Calculated properties

Formula & Space group & Case & experiment & Functional & Remark & Surface energy [J/m2] \\
\hline
(0001)-oriented phenacite-type germanium(IV) nitride surface & - & 7.8 Å film & - & DFT-PBE & - & 1.94 \\
PdNiGe2 & Pmn21 & (100) surface, 3.6 Å film & - & DFT-r2SCAN & doubtful: it includes the strain energy of another functional's geometry & 1.16 \\
(111)-oriented fcc elemental silver surface & - & 12.0 Å film & Ag (Fm-3m): mean surface energy = 1.14 J/m² (crystal-vapour) & EAM (force field) & - & 0.91 \\
(001)-oriented pyrite-type platinum diantimonide surface & - & 13.1 Å film & - & SevenNet-l3i5 (machine-learned potential) & - & 0.58 \\
(001)-oriented Ni$_2$GeSi surface & P2$_1$/m, monoclinic & 17.0 Å film & - & DFT (LDA) & doubtful: it includes the strain energy of another functional's geometry & 1.74 \\
(10-10)-oriented Ta$_2$HfO$_6$ surface & P-3m1, trigonal & 6.3 Å film & - & RPBE & doubtful: it includes the strain energy of another functional's geometry & 0.45 \\
(11-20)-oriented Si$_3$C surface & R3m, rhombohedral & 5.1 Å film & - & DFT (LDA) & doubtful: it includes the strain energy of another functional's geometry & 1.36 \\
AlGaP2 & Pmmn & (001) surface, 7.2 Å film & - & RPBE & doubtful: it includes the strain energy of another functional's geometry & 0.28 \\